First-principles data

Compound; System; Theory; Remark; Result
complex of added chlorine and a trivalent carbon center (back-bonded to three Si) near the interface in Al2O3-covered 4H-SiC(0001); 1.1 Å into the 4H-SiC from interface 2, the C face, (000-1), of 4H-SiC against Al2O3; HISS; "one site in one model; the site was built around H, so may be tight; a lower structure may be missing; the passivant doesn't stay bonded at the defect; the defect moves or rebonds away from this site; its depth differs with its charge; not checked against measurements"; "binding energy Eb referenced to an isolated Cl atom, positive for a bound state, with the defect charge unchanged at -1 1.32 eV; binding energy relative to an isolated Cl atom with the Fermi level at midgap of 4H-SiC (positive = bound) 1.32 eV; binding energy relative to an isolated Cl atom with the Fermi level at the conduction band minimum of 4H-SiC (positive = bound) 2.96 eV"
O vacancy plus Cl close to the interface between monoclinic-phase HfO2(001) and amorphous SiO2; 0.7 Å into the monoclinic HfO2 from interface 1; r2SCAN meta-GGA; "one site in one model; the defect moves or rebonds away from this site; not checked against measurements"; "binding energy Eb referenced to an isolated Cl atom, positive for a bound state, with the defect charge unchanged at +1 3.07 eV; binding energy (positive if bound) relative to a free Cl atom (Fermi level at the VBM of monoclinic HfO2) -0.06 eV; binding energy (positive if bound) relative to a free Cl atom (Fermi level at mid-gap of monoclinic HfO2) 2.23 eV"
missing O atom with Cl added, near the boundary of amorphous HfO2 on amorphous InGaZnO4; 5.7 Å into the amorphous HfO2 from interface 1; HSE06 hybrid DFT; "one site in one model; a lower structure may be missing; the defect moves or rebonds away from this site; includes a wider rearrangement of the stack; not checked against measurements"; binding energy Eb referenced to an isolated Cl atom, positive for a bound state, with the defect charge unchanged at +2 0.69 eV
V_O–Cl complex near the a-HfO2/1L-WS2 interface; 1.1 Å into the amorphous HfO2 from interface 1; HSE06+D3(BJ); "one site in one model; not checked against measurements"; binding energy Eb referenced to an isolated Cl atom, positive for a bound state, with the defect charge unchanged at +1 5.19 eV
Si dangling bond (backed by one Ge, one O and one Si) with added Cl near the interface of SiO2 on Si0.5Ge0.5(001) strained to Si; 0.7 Å into the Si0.5Ge0.5 from interface 2; HISS; "one site in one model; the site was built around H, so may be tight; a lower structure may be missing; not checked against measurements"; "binding energy Eb referenced to an isolated Cl atom, positive for a bound state, with the defect charge unchanged at 0 2.65 eV; energy gain upon attaching an isolated chlorine atom with the electron chemical potential at the VBM of Si0.5Ge0.5 2.44 eV; E_bind(Cl) (isolated-atom reference, exothermic positive, EF at midgap of Si0.5Ge0.5) 2.65 eV; binding energy with respect to free atomic chlorine for a Fermi level at the Si0.5Ge0.5 conduction-band edge (positive means favourable) 2.65 eV"
arsenic dangling bond (backed by two gallium atoms and one indium atom) with added chlorine near the interface of In0.5Ga0.5As(110) with Al2O3; 0.6 Å into the In0.5Ga0.5As from interface 1, the upper (110) face of In0.5Ga0.5As against Al2O3; HISS; "one site in one model; the defect moves or rebonds away from this site; the site was built around H, so may be tight; a lower structure may be missing; the passivant doesn't stay bonded at the defect; not checked against measurements"; "binding energy Eb referenced to an isolated Cl atom, positive for a bound state, with the defect charge unchanged at 0 2.36 eV; energy gain upon attaching an isolated chlorine atom with the electron chemical potential at the VBM of In0.5Ga0.5As 2.36 eV"